First-principles data

CaCdSe2 (R-3m) | EV93 | mean electron effective mass: 0.18 electron masses
monoclinic HgPbTeSe (Cm, #8) | PBEsol+U (remark: doubtful) | mean electron effective mass: 0.56 electron masses
Cu2B2STeSe2 (C2) | r²SCAN | mean electron effective mass: 0.37 electron masses
tetragonal MnTl₂Cl₅Br (I4mm, #107) | r²SCAN | mean electron effective mass: 0.73 electron masses
monoclinic Cd₂BeSe₃ (Cc, #9) | r²SCAN+D4 | mean electron effective mass: 0.15 electron masses
orthorhombic CdBeSSe (Pmc2₁, #26) | WC | mean electron effective mass: 0.19 electron masses
rhombohedral AuSr₂P (R3m, #160) | PBEsol | mean electron effective mass: 0.36 electron masses
orthorhombic AuLaSe₂ (Pnnm, #58) | PBEsol | mean electron effective mass: 0.33 electron masses